First-principles data

monoclinic HfO2 with a fluorinated (001) face carrying bridging fluorine at an areal density of 7.6 nm⁻², surface Hf atom (bonded to 4 O and 2 F, and to N of the adsorbate; 1.0 Å below the adsorbate-free surface's top heavy atom) beside intact adsorbed pyridine, adsorbed at an areal density of 0.95/nm² / PBEsol ΔSCF on r²SCAN+rVV10 geometries (remark: its lab check passed, but had no case like this; one of several forms of this termination; the surface is metastable, as it has a lower form; less sure for a transition metal in a compound) / hafnium 4f7/2 core-electron binding energy shift (ΔCEBE) from the same level in the substrate 0.03 eV
SiO2 on (110) silicon, interstitial O (charge 0; 2.0 Å into the Si from the interface; nearest its centre are O at 0.0 Å, Si at 1.6 Å and Si at 1.6 Å) in a stack / PBEsol on HSE06 geometries (remark: atoms' shifts narrowly missed their lab check; one small model of the interface) / initial-state Si 2p BE shift due to the defect for the atom with the lower of 2 distinct values 1.6 Å from its center 0.10 eV / defect-induced initial-state Si 2p binding-energy shift for one atom 1.6 Å from the defect center (higher-valued of 2 site types at that distance) 0.36 eV / defect-induced O 1s core-level binding-energy shift without final-state effects, for an individual atom 2.6 Å from the defect centre 0.04 eV / defect-induced Si 2p core-level binding-energy shift without final-state effects, for an individual atom 2.9 Å from the defect centre -0.11 eV / defect-induced Si 2p core-level binding-energy shift without final-state effects, for an individual atom 3.0 Å from the defect centre -0.13 eV / defect-induced Si 2p core-level binding-energy shift without final-state effects, for an individual atom 3.1 Å from the defect centre -0.19 eV
initially bare Ge(100), with buckled dimers (p(2×2)), then modified (added Br: 1.6 per nm²), recoil ejection of GeBr from the surface, kick along the outward normal to the group GeBr as a whole, which has 3 Ge-Ge bonds to the surface and whose Ge lies 2.18 Å below the highest atom, 1.28 nm² cell at 0 K, one trajectory after a recoil of 6.775 eV / r²SCAN molecular dynamics / atomic-sphere magnetic moment of the GeBr group at t = 20.48 fs 0.00 μB / atomic-sphere magnetic moment of the GeBr group at t = 39.89 fs 0.00 μB / atomic-sphere magnetic moment of the GeBr group at t = 61.03 fs 0.00 μB / atomic-sphere magnetic moment of the GeBr group at t = 89.19 fs 0.00 μB / atomic-sphere magnetic moment of the GeBr group at t = 120 fs 0.06 μB / atomic-sphere magnetic moment of the GeBr group at t = 158.44 fs 0.15 μB
diamond cubic Si, platinum on a lattice site complexed with tin on a lattice site (Pt_Si–Sn_Si), charge -1, spin 1/2, about C1 symmetry, nucleus: Pt with 3 Si at 2.31 Å and 1 Sn at 2.56 Å, part of the defect and with the most spin / HSE06 hybrid DFT (remark: transition-metal guests' couplings missed their lab check; sensitive to the k-mesh; much of the isotropic part may be the PAW potential's error; rough, as it's sensitive to the k-mesh; the orbital term is left out, and may be large) / average of the three principal values of the ¹⁹⁵Pt hyperfine tensor -249 MHz
Ga dangling bond back-bonded to three N atoms near the interface of SiO2 on the polar faces of GaN, 0.7 Å into the GaN from interface 1, the Ga face, (0001), of GaN against SiO2, total charge 0, reaction: Ga-Cl + H2O → Ga-OH + HCl / RPBE + transition-state theory with a kT/h prefactor (remark: one path at one site in one model; not checked against measurements) / decadic logarithm of the forward rate constant in 1/s, corrected for zero-point energy, at 125 °C -10.8 / decadic logarithm of the forward rate constant in 1/s, corrected for zero-point energy, at 400 °C -0.9 / log10 k_−1 (k_−1 in s⁻¹, reverse step, ZPE-corrected) at 125 °C 8.9 / log10 k_−1 (k_−1 in s⁻¹, reverse step, ZPE-corrected) at 400 °C 10.8
carbon at the coherent interface between copper (111) and bilayer hexagonal BN, Γ = 1/0.66 atoms/nm², 1:1 interface supercell, twisted by 0°, BN lattice strained 0.7% and 0.7% / r²SCAN+rVV10 (remark: the same calculation in r2SCAN missed its lab check; an idealized interface, with no sites tried inside the BN; includes a transfer of charge that parted faces wouldn't have) / Rice-Wang change in cleavage work per impurity atom (negative when embrittling), impurity left on the BN side of the cleaved interface 4.23 eV / ΔW_sep (solute on the BN fracture surface) 1.03 J/m2
N on O's site in amorphous Ga-Zn oxide (Ga:Zn = 5:1), at an O site originally bonded to Ga at 1.84 Å, Ga at 1.88 Å, Ga at 1.90 Å, Fermi level at the conduction band minimum, against ½N2 and ½O2 / HSE06 hybrid DFT (remark: a learned potential made the glass; not checked against measurements, and a related check on crystals missed; a single hole may be bound too weakly; one site in one model) / formation energy at charge 0 4.48 eV
α-cristobalite SiO2(101) surface with 4.9 single silanol groups per nm², band of the bend of OH bonded to Si (mixed with the Si-O stretch of OH bonded to Si; motion of the slab's own bonds; 4 modes per cell) at the reacting site before the step La-O-H* + HfCl4 → La-O-HfCl3* + HCl (earlier: LaCp3 binds at O-H and loses Cp as CpH, then H2O replaces the grafted group's Cp with OH, releasing CpH (twice)), cell area 1.6 nm² / GGA-PBEsol (remark: not checked against measurements; other bonds also changed, which the equation doesn't show; rough, from few k-points) / IIR per cell (in-plane, x + y) 310 km/mol
beta-Si3N4, vanadium-on-silicon substitution, charge state +1 / GGA-PBEsol / smallest eigenvalue of the on-site force-constant matrix of V 31.9 eV/Å² / on-site force constant of V along the intermediate principal axis 38.1 eV/Å² / V self-force constant along the stiffest principal axis 44.9 eV/Å²
amorphous InGaZnO4, O atom (bonded to 1 In and 2 Ga; 2.55 Å from the defect) at an O vacancy with one H 3.5 Å away (charge -1; as H on metal; the missing O was bonded to 3 In and 1 Ga; the metals nearest to the vacant site are In at 1.6 Å, In at 1.8 Å, In at 2.2 Å, Zn at 3.5 Å and Ga at 3.6 Å) / r2SCAN meta-GGA (remark: such values missed their lab check; a learned potential made the glass; metals trap two of the electrons, and in HSE06 such forms are almost never as stable as charge +1; the sign means little, as η is near 1) / ¹⁷O quadrupole coupling constant (C_Q) 4.80 MHz / EFG asymmetry parameter η 0.91
B1 MgO, titanium-on-magnesium substitution complexed with the oxygen vacancy (Ti_Mg–V_O), charge +1, spin 1/2, about C2v symmetry, nucleus: Mg with 5 O at 2.06 to 2.14 Å, 3.0 Å from the atom with the most spin, mean of 2 alike / r²SCAN on HSE06 geometries / CQ(²⁵Mg) 1.47 MHz / net spin within the atom's Voronoi cell -0.005 electrons
model 4 of the polar SiO2/4H-SiC interfaces, C atom (bonded to 1 H at 1.08 Å, 1 C at 1.55 Å and 2 Si at 1.85 to 1.93 Å; 1.2 Å from the defect's centre; 1.5 Å into the 4H-SiC from the interface at the Si face (0001) of 4H-SiC) at a regular C-C bond with added 2 F (charge 0; 0.4 Å into the 4H-SiC from the interface at the Si face (0001) of 4H-SiC) in a stack / r²SCAN ΔSCF on HSE06 geometries (remark: atoms' shifts narrowly missed their lab check; one small model of the interface; a bond of the stack has broken; the named bond stays whole, and another breaks) / C 1s CLS vs. the same atom with the defect absent -0.26 eV
gas-phase dissociative ionization e⁻ + Si(NMe2)2 → Si(NMe2) + NMe2⁺ (rearranged) + 2 e⁻ / ωB97M-V//ωB97X-D3(BJ) (remark: not checked against measurements) / thermodynamic energy threshold E_thr at 0 K 9.35 eV
step in which adsorbed CH3C(O)CHC(CH2)O and adsorbed O react to give adsorbed CH2C(O)CHC(CH2)O and adsorbed OH on Ir(100) / rev-vdW-DF2 / dTS(C-H), breaking bond 1.37 Å / length of the forming H-O bond in the transition state 1.24 Å / magnitude of the imaginary frequency at the transition state in the rigid-slab approximation 1145 1/cm / Q_ads^TS (Bader, net) -1.34 e / ZPE difference between transition state and initial state -0.13 eV
amorphous Al2O3/monolayer WSe2 stack, O atom (bonded to 2 Al at 1.68 to 1.72 Å with an angle of 116°; 0.0 Å from the defect's centre; 1.5 Å into the amorphous Al2O3 from the interface) at an O dangling bond (backed by two Al) (charge -1; 1.5 Å into the amorphous Al2O3 from the interface) in a stack / PBEsol ΔSCF on HSE06+D3(BJ) geometries (remark: atoms' shifts narrowly missed their lab check; one small model of the interface) / O 1s CLS vs. the same atom with the defect absent -3.73 eV / initial-state component of the O 1s CLS vs. the same atom in the defect-free cell -3.24 eV / final-state relaxation contribution to the O 1s BE shift vs. the same atom with no defect -0.49 eV
beta-Ga2O3 in No. 12, indium-on-gallium substitution complexed with a silicon-on-gallium substitution (In_Ga–Si_Ga), charge +1, at a 6-fold site of Ga and a 4-fold site of Ga, C1 symmetry, local vibrational mode: the 3rd highest of 4, mainly a stretch of O-Si / r2SCAN meta-GGA (remark: its lab check passed, but had no case like this) / ²⁸Si→³⁰Si isotope shift of the harmonic frequency for the defect's Si atom -8.8 1/cm / Δω_harm (¹⁶O → ¹⁸O at an O site 1.65 Å from the defect Si) -11.0 1/cm
monoclinic ZrO2, arsenic-on-oxygen substitution (As_O), on O bonded to 3 Zr at 2.09 Å on average, magnetization 0 μB per cell at charge +3 and 1 μB per cell at charge +2, not the lowest-energy form at charge +3 / r2SCAN meta-GGA (remark: it has rearranged away from the named sites; one charge is never the lowest (negative U); such energies were too low in their lab check) / classical (Franck-Condon) emission energy for radiative electron capture at charge +3 0.75 eV / vertical optical transition energy for electron ionization at q = +2 3.50 eV
ZrSiO4 in I41/amd, F on O's site next to Y on Zr's site, charge 0, atom: O with 1 Si at 1.61 Å, 1 Zr at 2.20 Å and 1 Y at 2.22 Å, 2.2 Å from the defect / r²SCAN ΔSCF (remark: such values missed their lab check) / O 1s core-level shift (CLS) referenced to the ideal bulk crystal -0.33 eV / initial-state term of ΔEB(O 1s) (defective minus perfect crystal) -0.45 eV / ΔEB(O 1s) due to final-state effects (vs. the pristine host) 0.12 eV
initially adsorbate-free Mo(110) slab with Br added at an areal density of 10.7 nm⁻², recoil ejection of Br from the surface, outward normal impulse on an outermost bromine atom bound to 1 surface molybdenum atom, 0.84 nm² simulation cell at 0 K / RPBE on r²SCAN geometries (remark: the same calculation in r2SCAN missed its lab check on differences between elements' cohesive energies) / frozen-geometry removal energy E_rem of neutral Br 1.91 eV
alpha-quartz GeO2, platinum hopping between interstitial positions, path: the lowest for long-range travel along one line, charge 0 / HSE06 hybrid DFT (remark: a rival form or path lies close; not checked against measurements) / activation volume for migration (positive when the barrier increases with pressure) 0.7 Å3 / strain derivative of the migration barrier for biaxial strain in the (001) plane (tensile positive) -31 meV/% / lower limit over orientations of the slope of hopping barrier versus tensile strain, uniaxial loading along [100] -20 meV/% / (∂Em/∂ε)_max over orientations, uniaxial stress along [100], tension positive 4 meV/%
reaction Sc(Me-amd)Cp2(g) + 4 [Al(CH3)2Cl]2(g) → Al3Sc(s) + AlCp(g) + 4 Al(CH3)Cl2(g) + 19/2 C2H4(g) + 2 HCN(g) + 5 H2(g), Me-amd: N,N'-dimethylacetamidinate / ωB97M-V with measured sublimation enthalpies and rev-vdW-DF2's formation energy of the solid (remark: this method missed its lab check) / ΔHr at 298 K 18.74 eV
the reaction BH3* → BH2* + H* on Ru(0001) precovered with 23.6 B per nm², 1.02 nm² cell / rev-vdW-DF2 (remark: this method missed its lab check on clean surfaces' barriers; the surface itself rearranges; the layer rearranges into a lower form than its reference; the layer has a lower arrangement that the search missed; the saddle has no imaginary mode on a rigid slab; counts from the reactant's rearranged layer; the top may be too high, as its layer is in a higher form than the reactant's; the search may have missed a lower arrangement of the layer) / activation energy from the adsorbed reactant 0.31 eV
amorphous mixed oxide of indium, gallium and zinc in the atomic proportions 2:1:2, In atom (with a share of the trapped electrons; neighbours O at 2.11, 2.17, 2.22 and 2.31 Å; nearest metal In at 2.84 Å; 2.1 Å from the defect) at an O vacancy with one H 2.9 Å away (charge -1; as H on metal; the missing O was bonded to 2 Ga and 1 Zn; the metals nearest to the vacant site are In at 2.1 Å, In at 2.1 Å, Zn at 2.2 Å, Zn at 3.3 Å and Ga at 3.4 Å) / HSE06 on r²SCAN geometries (remark: such values missed their lab check, which had only other elements; a learned potential made the glass; it may ionize in a larger cell; metals trap two of the electrons, and in HSE06 such forms are almost never as stable as charge +1; includes a lasting rearrangement of the glass; the sign means little, as η is near 1) / ¹¹⁵In quadrupole coupling C_Q (eQV_zz/h) 93 MHz / EFG asymmetry parameter η 0.84
CHCCCH adsorbed on Al/Ru-terminated RuAl(110) / rev-vdW-DF2 / shortest C-Ru distance (adsorbate C, surface Ru) 2.08 Å / shortest C-Al distance (adsorbate C, surface Al) 2.11 Å / r(C–H) within the adsorbate 1.10 Å / longest C–C bond in the adsorbed species 1.42 Å
gaseous RuO(OH), name: hydroxooxoruthenium / binary-encounter-Bethe (BEB) theory on G0W0 levels//ωB97X-D3(BJ) (remark: not checked against measurements; a ground state's spin is unsure) / total ionization cross section at an incident electron energy of 70 eV 9.53 Å² / total ionization cross section at an incident electron energy of 100 eV 9.55 Å² / total ionization cross section at an incident electron energy of 200 eV 8.03 Å² / total ionization cross section at an incident electron energy of 500 eV 4.96 Å² / total ionization cross section at an incident electron energy of 1000 eV 3.07 Å²
wurtzite AlN in P63mc, Ge on Al's site next to interstitial N, charge +1, Cs symmetry, local vibrational mode: the only one, mainly a stretch of N-N / HSE06 at r²SCAN's lattice / harmonic wavenumber ν̃ 1353 1/cm
wurtzite GaN in No. 186, mercury-on-gallium substitution (Hg_Ga), charge 0, spin 1/2, about Cs symmetry, nucleus: Ga with 4 N at 1.92 to 1.95 Å, 4.79 Å from the atom with the most spin, mean of 2 alike / DD-PBE0 on HSE06 geometries (remark: the isotropic part lacks core polarization) / gallium-69 contact hyperfine constant -9.95 MHz / ⁶⁹Ga anisotropic hyperfine parameter b (A∥ = a + 2b) 0.81 MHz
H-covered 4H-SiC(000-1), reaction NH2(g) + H* → NH3(g) (abstraction by a radical) at a surface C atom, 0.98 nm² cell / transition-state theory on HSE06-D3(BJ)//r²SCAN+rVV10 with a ωB97M-V cluster correction (remark: r2SCAN+rVV10 missed its lab check on barriers) / log10 of the pseudo-first-order rate constant (s⁻¹) for reaction of a free site with the gas at 1 Torr and 1100 °C 3.8 / log10 of the pseudo-first-order rate constant (s⁻¹) for reaction of a free site with the gas at 1 Torr and 1350 °C 4.0 / log10 of the pseudo-first-order rate constant (s⁻¹) for reaction of a free site with the gas at 1 Torr and 1600 °C 4.2
reaction Cu(P(CH3)3)(acac)* → Cu(acac)* + P(CH3)3* on Al-terminated θ-CuAl2(001) precovered with 15.9 Al per nm², 1.83 nm² cell, acac: acetylacetonate / harmonic transition-state theory on optB88-vdW//rev-vdW-DF2 (remark: the same calculation in rev-vdW-DF2 missed its lab check on clean surfaces' barriers; an adsorbed state may be short-lived; may be too fast, as any rise to the separated fragments isn't counted) / log10(k1/s⁻¹), forward step, T = 200 °C 10.0 / log10(k1/s⁻¹), forward step, T = 300 °C 10.8 / log10(k1/s⁻¹), forward step, T = 400 °C 11.3
clean wurtzite ZnO(10-10), ordered monolayer of the carboxylic acid C12H22O2 (R-COOH → RCOO* + H*, R = undec-10-enyl, H* on a surface anion), surface density 2.98 molecules per nm², 1 in each cell / optB88-vdW on rev-vdW-DF2 geometries (remark: this kind of calculation missed its lab check; such changes were mostly too negative) / work function shift relative to the uncoated surface, from the vacuum potential step in the absence of band bending -0.54 eV
amorphous indium-gallium oxide (3:1 In:Ga), In atom (bonded to 4 O; to 5 O without the defect; 2.29 Å from the defect) at an O vacancy (charge 0; the missing O was bonded to 2 In and 1 Ga; nearest metals In at 1.6 Å, Ga at 1.6 Å, In at 2.3 Å, In at 3.2 Å and Ga at 3.5 Å) / LAK on r²SCAN geometries (remark: such values missed their lab check, which had only other elements; a learned potential made the glass) / ¹¹⁵In quadrupole coupling C_Q (eQV_zz/h) -361 MHz
splitting of CCHCH2CCCHCHC* into CCH2CHC* and CCHCHC* on the (211) face of rhodium with preadsorbed oxygen at 5.6 × 10¹⁴ cm⁻², surface cell area 1.07 nm² / rev-vdW-DF2 (remark: the barrier may be too high, as the path starts above the reactants' lowest state; the saddle has no imaginary mode on a rigid slab; the surface itself rearranges; the layer rearranges into a higher form than its reference, and a lower one may exist; the search may have missed a lower arrangement of the layer) / carbon–carbon distance in the transition structure (bond being broken) 1.87 Å / Q_ads^TS (Bader, net) -0.89 e / ZPE difference between transition state and initial state -0.03 eV